Computed values

MoRhCu4 (space group F-43m) by SevenNet-l3i5 (machine-learned potential) => K0 196 GPa
Zr2WTiTe8 (space group C2/m) by HSE06 => DOS within ~0.4 eV of EF 0.402 states/eV per atom
AsC2SbSc4 (space group P-6m2, No. 187) by PET-MAD-S 1.6 (machine-learned potential) (remark: without LO-TO splitting) => highest Γ-point phonon frequency 522 cm-1
CoFeSb2Ti2 (space group R3m, No. 160) by r2SCAN (remark: doubtful) => unit-cell parameter a 4.174 angstrom, lattice parameter c 20.61 angstrom, mass per unit volume 7.271 g/cc, mean NN distance 2.549 angstrom